First-principles data

At the DFT (r2SCAN) level, trigonal Pd12 Sn7 Y2 in P-3, no. 147 shows a ΔHf of -0.62 eV atom⁻¹.